Simulation summary

AlSeF (P1̄) was studied in rev-vdW-DF2, where its VRH shear modulus G equals 12.74 GPa, its modulus of elasticity (Hill average) equals 32.94 GPa and its Poisson's ratio from the Hill-averaged bulk and shear moduli equals 0.292.

Within MACE-MPA-0 (machine-learned potential), ScS₄ (scandium sulfide) (P4/mcc) is found to have a VRH shear modulus G of 18.32 GPa, a modulus of elasticity (Hill average) of 47.86 GPa, a single-crystal elastic constant C11 of 81.50 GPa, a single-crystal elastic constant C12 of 53.85 GPa, a single-crystal elastic constant C13 of 10.33 GPa and a single-crystal elastic constant C33 of 70.87 GPa.

Within DFT (PBEsol), CsAlS₂ (cesium aluminum sulfide) (C2/c) (at the lattice parameters of CsAlSe₂) is found to have a VRH shear modulus G of 5.82 GPa, a modulus of elasticity (Hill average) of 14.59 GPa, a Poisson's ratio from the Hill-averaged bulk and shear moduli of 0.254, a polycrystalline P-wave velocity of 2.509 km/s and a vt (polycrystal) of 1.441 km/s.

CrInF₆ (chromium indium fluoride) (R3̄) was studied in DFT (PBEsol), where its VRH shear modulus G equals 29.24 GPa, its modulus of elasticity (Hill average) equals 65.64 GPa, its single-crystal elastic constant C11 equals 57.85 GPa, its single-crystal elastic constant C12 equals -8.53 GPa, its single-crystal elastic constant C13 equals 28.87 GPa and its single-crystal elastic constant C33 equals 88.40 GPa.

Within PET-OMat-S+D3(BJ) (machine-learned potential), Rb3K2LiAs2 (R-3m) is found to have a VRH shear modulus G of 8.52 GPa, a modulus of elasticity (Hill average) of 21.66 GPa, a single-crystal elastic constant C11 of 32.98 GPa, a single-crystal elastic constant C12 of 11.39 GPa, a single-crystal elastic constant C13 of 3.78 GPa and a single-crystal elastic constant C33 of 37.80 GPa.

intermetallic Ag₄Au₅Mn (P2/m) was studied in PET-OMat-S (machine-learned potential) (remark: not the ground state), where its VRH shear modulus G equals 23.06 GPa, its modulus of elasticity (Hill average) equals 64.55 GPa, its Poisson's ratio from the Hill-averaged bulk and shear moduli equals 0.400, its polycrystalline P-wave velocity equals 3.155 km/s, its vt (polycrystal) equals 1.289 km/s and its θD from elastic constants equals 167.0 K.

Within DFT (PBEsol), InAl5As4P2 (P3m1) is found to have a VRH shear modulus G of 37.43 GPa, a modulus of elasticity (Hill average) of 95.94 GPa, a single-crystal elastic constant C11 of 128.1 GPa, a single-crystal elastic constant C12 of 51.78 GPa and a single-crystal elastic constant C13 of 37.81 GPa.

CaAgTeF (P4/nmm) was studied in PET-MAD-S 1.6 (machine-learned potential), where its VRH shear modulus G equals 24.19 GPa, its modulus of elasticity (Hill average) equals 63.73 GPa, its single-crystal elastic constant C11 equals 100.6 GPa, its single-crystal elastic constant C12 equals 38.97 GPa, its single-crystal elastic constant C13 equals 43.51 GPa and its single-crystal elastic constant C33 equals 73.95 GPa.

Hf₃Ta₃GeSi₂ (P6̄2m) was studied in PET-OMat-S (machine-learned potential), where its VRH shear modulus G equals 72.28 GPa, its modulus of elasticity (Hill average) equals 189.5 GPa, its single-crystal elastic constant C11 equals 266.4 GPa, its single-crystal elastic constant C12 equals 117.3 GPa, its single-crystal elastic constant C13 equals 135.9 GPa and its single-crystal elastic constant C33 equals 202.1 GPa.

Within PET-OMAD-S (machine-learned potential), AuCu₂AsSe₄ (P4̄2m) is found to have a VRH shear modulus G of 21.11 GPa, a modulus of elasticity (Hill average) of 56.26 GPa, a single-crystal elastic constant C11 of 87.90 GPa, a single-crystal elastic constant C12 of 41.01 GPa, a single-crystal elastic constant C13 of 41.02 GPa and a single-crystal elastic constant C33 of 82.46 GPa.

GaB3P2Sb2 (Amm2) was studied in PET-OMAD-S (machine-learned potential), where its VRH shear modulus G equals 59.86 GPa, its modulus of elasticity (Hill average) equals 150.9 GPa, its Poisson's ratio from the Hill-averaged bulk and shear moduli equals 0.261, its empirical-model Hv equals 9.039 GPa, its polycrystalline P-wave velocity equals 5.995 km/s and its vt (polycrystal) equals 3.412 km/s.

intermetallic PdNi₆Sn₄ (P3m1) was studied in MACE-MPA-0 (machine-learned potential), where its VRH shear modulus G equals 26.61 GPa, its modulus of elasticity (Hill average) equals 74.82 GPa, its single-crystal elastic constant C11 equals 183.3 GPa, its single-crystal elastic constant C12 equals 122.0 GPa, its single-crystal elastic constant C13 equals 92.55 GPa and its single-crystal elastic constant C33 equals 210.6 GPa.